Calculated properties

According to r2SCAN+rVV10, H2 adsorbed on a full inhibitor layer of ethanol (bound by EtOH + OH* → C2H5O* + H2O; 5.7 per nm²) on wurtzite CoO(0001) with 5.7 bridging OH per nm² (a model of cobalt's native oxide) (1.40 nm² cell) (remark: includes a rearrangement of the surface; the reference surface relaxed to a lower form) has a change in the cell's dipole moment on adsorption (positive if its positive end points outward) of -0.04 e Å, a zero-point correction to the adsorption energy of 0.07 eV and a harmonic entropy of adsorption (250 °C, 1 bar) of -88 J/(mol K).
At the r2SCAN+rVV10 level, (cyclopentadienyl)tris(dimethylamido)hafnium adsorbed on fluorine-functionalized amorphous HfO2 at a coverage of 6.7 F/nm² (A = 1.19 nm² per cell) (remark: one patch of a glass that a learned potential made; the slab has a lower form) shows a change in the cell's dipole moment on adsorption (positive if its positive end points outward) of 0.86 e Å, a zero-point correction to the adsorption energy of 0.20 eV and a harmonic entropy of adsorption (250 °C, 1 bar) of -292 J/(mol K).